| crystal | case | method | remark | O 1s initial-state shift vs. the substrate line [eV] |
|---|---|---|---|---|
| amorphous SiO2 terminated with 2.1 OSiMe3 and 2.1 OH per nm² | O atom (in O3; bonded to 2 O) of reacted O3 (turned into CH3O3 (with CH3 from the slab, on Si)), at a coverage of 0.69/nm² | r2SCAN ΔSCF on r2SCAN+rVV10 geometries | its lab check passed, but had no case like this; one small patch, and a learned potential made the glass; the surface is metastable, as it has a lower form; other products may be lower | 2.44 |
| hydroxylated hexagonal La2O3(0001) (10.0 OH/nm²) | surface O atom (bonded to 5 La; 3.3 Å below the adsorbate-free surface's top heavy atom) beside the adsorbed product of the step O-H* + AlMe3 → O-AlMe2* + CH4, at a coverage of 0.83/nm² | r2SCAN ΔSCF on r2SCAN+rVV10 geometries | its lab check passed, but had no case like this; one of several forms of this termination; the surface is metastable, as it has a lower form; the substrate's O line converged slowly; the product may have lower forms | -0.31 |
| pristine (-111) facet of m-ZrO2 | O atom (bonded to O, and to 2 Zr of the surface) of intact adsorbed O3, at a coverage of 0.75/nm² | r2SCAN ΔSCF on r2SCAN+rVV10 geometries | its lab check passed, but had no case like this | 1.47 |